Simulation summary

Compound & Space group & Case & Method & Remark & Result \\
\hline
K4Pb2BiSb3 & Cm & - & optB86b-vdW & - & electronic density of states near the Fermi level (within about 0.4 eV) 0.515 states/eV per atom \\
HfZrTiN3 & P-3m1 & - & r2SCAN & - & electronic density of states near the Fermi level (within about 0.4 eV) 0.338 states/eV per atom \\
Zr3CuAu2Ga3Sn3 & P-1 & - & HSE06 & - & electronic density of states near the Fermi level (within about 0.4 eV) 0.314 states/eV per atom \\
ZnGePSb & Cm & - & PBEsol & - & electronic density of states near the Fermi level (within about 0.4 eV) 0.082 states/eV per atom; maximum zone-centre phonon frequency ω_max of the modelled cell 356.8 cm^-1 \\
Pb5Si3 & Amm2 & - & HSE06 & - & electronic density of states near the Fermi level (within about 0.4 eV) 0.361 states/eV per atom \\
TaRuVN3 & P3 & - & SCAN+rVV10 & - & electronic density of states near the Fermi level (within about 0.4 eV) 0.515 states/eV per atom \\
YPb2 & P21/m & - & r2SCAN & doubtful & electronic density of states near the Fermi level (within about 0.4 eV) 0.518 states/eV per atom \\
PtSSe & P3m1 & at a pressure of 2 GPa & rVV10 & - & electronic density of states near the Fermi level (within about 0.4 eV) 0.263 states/eV per atom \\